| Formula | Space group | Case | Functional | Computed electronic band gap [eV] |
|---|---|---|---|---|
| Ga2NP | P-6m2 | on the lattice of Al2NP | PBE+D4 | 0.00 |
| monoclinic Ag3CuPd2Sn2 | Pm, #6 | - | DFT (PBEsol) | 0.00 |